DFT results

crystal  space group  case  theory  remark  E − E(FM start) [meV per Mn atom]
Mn4SnSb3  #187  spins 120° spiral  GGA-PBEsol  doubtful  73.38
BaMnNiAs2  I-4m2  spins 120° spiral  GGA-PBEsol  doubtful  20.83
MnCu4In  #216  spins tetrahedral  GGA-PBEsol  doubtful  65.41
MnPd5Bi  #123  spins 120° spiral  GGA-PBEsol  doubtful  51.08
MnIr3Al2  #164  spins up-up-down-down  r²SCAN  doubtful  50.80
MnNi3Ga2  P-3m1  spins up-up-down  GGA-PBEsol  doubtful  4.047
MnAuSe4  #10  spins up-up-down  r²SCAN  doubtful  80.31
LaMnGe  #59  spins up-down-up-down  r²SCAN  doubtful  -152.6
MnSnGe  #107  spins 90° spiral  LDA  doubtful  44.39
L12 MnPt3  Pm-3m  spins up-up-down-down  r²SCAN  doubtful  39.33
MnRu2As  #123  spins up-up-down  LDA  doubtful  34.25
MnRh3Ga2  #164  spins up-up-down-down  r²SCAN  doubtful  34.33
KNaMnCl6  #5  spins up-up-down  PBEsol+U  doubtful  0.607
TaMnCo2  #123  spins up-up-down  LDA  doubtful  18.14
ThMn2Si2  #139  spins 120° spiral  LDA  doubtful: it includes the strain energy of another functional's geometry  -18.71
Mn2GeCl6  #12  spins 90° spiral  HSE  doubtful: the k-mesh, or the interpolation on it, may be too coarse  -6.530
MnPd5As  P4/mmm  spins 120° spiral  rev-vdW-DF2  doubtful  81.25
Nb2MnIr3  #65  spins 120° spiral  r²SCAN  doubtful  129.3
TiMn2  #227  spins up-up-down-down  WC  doubtful: it includes the strain energy of another functional's geometry  4.019
FeB-type MnB  -  spins up-up-down-down  r²SCAN  doubtful: it includes the strain energy of another functional's geometry  133.9
YMnC2  #63  spins 90° spiral  HSE  doubtful: it includes the strain energy of another functional's geometry  168.5
Mn2PtAl3  Pmmm  spins up-up-down-down  LDA  doubtful: it includes the strain energy of another functional's geometry  1.130
MnPdP  #59  spins 90° spiral  LDA  doubtful: it includes the strain energy of another functional's geometry  111.4
MnSnSe4  #10  spins up-up-down-down  HSE  doubtful  55.43
Mn2CuGe  #123  spins up-up-down-down  SCAN+rVV10  doubtful  -6.206
CMn2  C2/m  spins up-down-up-down  r²SCAN  doubtful  23.01
TaMnRhPt  #47  spins up-up-down  GGA-PBEsol  doubtful  54.30
MnTiSb2  #164  spins up-up-down  MS-B86bl  doubtful  107.8
YbMnSb2  #129  spins up-down-up-down  r²SCAN  doubtful  146.9
MnZn3Te4  #160  spins up-up-down  TPSSh  doubtful: the k-mesh, or the interpolation on it, may be too coarse  -10.89
LiMnAu2  #225  spins tetrahedral  WC  doubtful  27.20
MnPtCuAl  F-43m  spins up-up-down-down  vdW-DF2  doubtful  67.29